Computed values

According to r2SCAN ΔSCF on r2SCAN+rVV10 geometries, a surface Mo atom (bonded to 10 Mo, and to F and N of the adsorbate; 0.1 Å above the adsorbate-free surface's top heavy atom) beside reacted NF3 (split into N (on Mo) and 3 × F (on Mo)) on bare Mo(110) (coverage 0.89 per nm²) (remark: its lab check passed, but had no case like this; other products may be lower) has a core-level Mo 3d5/2 binding energy (from the Fermi level, calibrated to one measured line) of 228.00 eV, a core-level Mo 3d5/2 binding-energy shift (relative to the substrate's own line) of 0.10 eV, an initial-state part of the Mo 3d5/2 shift (relative to the substrate's own line) of 0.33 eV and a final-state (screening) part of the Mo 3d5/2 shift (relative to the substrate's own line) of -0.23 eV.